DFT results

At the r2SCAN ΔSCF on r2SCAN+rVV10 geometries level, a Hf atom (bonded to O and 11 C, and to O of the surface) of intact adsorbed Hf(MeCp)2Me(OMe) on amorphous Al2O3 bearing 7.2 OH groups per square nanometer (adsorbed at an areal density of 0.45/nm²) (remark: its lab check passed, but had no case like this; one small patch, and a learned potential made the glass; the surface is metastable, as it has a lower form; its calibration, in a metal, may not carry over; a bond of the surface opens; less sure for a transition metal in a compound) shows a binding energy Eb of the hafnium 4f7/2 level with respect to the vacuum level of the surface without adsorbates (calibrated to one measured line) of 20.77 eV.
At the r2SCAN ΔSCF on r2SCAN+rVV10 geometries level, a surface Hf atom (bonded to 6 O, and to I of the adsorbate; 1.3 Å below the adsorbate-free surface's top heavy atom) beside reacted HI (split into I (on Hf) and H (on O)) on pristine monoclinic HfO2(-111) (adsorbed at an areal density of 0.76/nm²) (remark: its lab check passed, but had no case like this; its calibration, in a metal, may not carry over; other products may be lower; less sure for a transition metal in a compound) shows a binding energy Eb of the hafnium 4f7/2 level with respect to the vacuum level of the surface without adsorbates (calibrated to one measured line) of 21.58 eV.
At the PBEsol ΔSCF on r2SCAN+rVV10 geometries level, a Hf atom (in C11H22HfN3; bonded to 3 N and 5 C, and to N of the surface) of reacted HfCp(NMe2)3 (split into C11H22HfN3 (on N and Si) and H (on N)) on pristine (0001) facet of β-phase Si3N4 (adsorbed at an areal density of 0.67/nm²) (remark: its lab check passed, but had no case like this; the surface is metastable, as it has a lower form; its calibration, in a metal, may not carry over; other products may be lower; less sure for a transition metal in a compound) shows a binding energy Eb of the hafnium 4f7/2 level with respect to the vacuum level of the surface without adsorbates (calibrated to one measured line) of 21.84 eV.
According to PBEsol ΔSCF on r2SCAN+rVV10 geometries, a Hf atom (bonded to 4 Cl, and to 3 O of the surface) of intact adsorbed HfCl4 on bare anatase-phase TiO2 (101) substrate (adsorbed at an areal density of 0.86/nm²) (remark: its lab check passed, but had no case like this; its calibration, in a metal, may not carry over; less sure for a transition metal in a compound) has a binding energy Eb of the hafnium 4f7/2 level with respect to the vacuum level of the surface without adsorbates (calibrated to one measured line) of 22.02 eV.
At the PBEsol ΔSCF on r2SCAN+rVV10 geometries level, a Hf atom (in C6H18HfN3; bonded to 3 N, and to 2 N of the surface) of the adsorbed product of the step N-H* + Hf(NMe2)4 → N-Hf(NMe2)3* + HNMe2 on (10-10)-oriented GaN whose outermost Ga atoms each carry one NH2 and whose outermost N atoms each carry one H (adsorbed at an areal density of 1.01/nm²) (remark: its lab check passed, but had no case like this; its calibration, in a metal, may not carry over; the product may have lower forms; less sure for a transition metal in a compound) shows a binding energy Eb of the hafnium 4f7/2 level with respect to the vacuum level of the surface without adsorbates (calibrated to one measured line) of 18.71 eV.
At the r2SCAN ΔSCF on r2SCAN+rVV10 geometries level, a Hf atom (in Cl3Hf; bonded to 3 Cl, and to 3 O of the surface) of reacted HfCl4 (split into Cl3Hf (on O and Y) and Cl (on Y)) on Y2O3(111) (bixbyite, clean surface) (adsorbed at an areal density of 0.52/nm²) (remark: its lab check passed, but had no case like this; its calibration, in a metal, may not carry over; other products may be lower; less sure for a transition metal in a compound) shows a binding energy Eb of the hafnium 4f7/2 level with respect to the vacuum level of the surface without adsorbates (calibrated to one measured line) of 20.94 eV.
According to HSE06 ΔSCF on r2SCAN+rVV10 geometries, a Hf atom (in C9H24HfN3; bonded to 3 N, and to 2 N of the surface) of reacted Hf(NEtMe)4 (split into C9H24HfN3 (on Al and N) and C3H8N (on Al)) on pristine AlN (10-10) facet (adsorbed at an areal density of 0.59/nm²) (remark: its lab check passed, but had no case like this; its calibration, in a metal, may not carry over; other products may be lower; less sure for a transition metal in a compound) has a binding energy Eb of the hafnium 4f7/2 level with respect to the vacuum level of the surface without adsorbates (calibrated to one measured line) of 21.29 eV.